Simulation summary

MoCp(CO)2(NO) adsorbed on Mo(110) precovered with 9.1 CO per nm² (surface cell area 1.75 nm²) was studied in rev-vdW-DF2 (remark: an adsorbed state may be short-lived), where its shortest Mo_ads–Mo_surf distance equals 2.81 Å, its d_min(C–Mo), adsorbate C to surface Mo equals 2.20 Å, its d_min(O–Mo), adsorbate O to surface Mo equals 2.09 Å, its d_min(N–Mo), adsorbate N to surface Mo equals 2.10 Å, its maximum Mo–C bond distance in the adsorbate equals 2.36 Å and its longest intra-adsorbate C-C bond length equals 1.43 Å.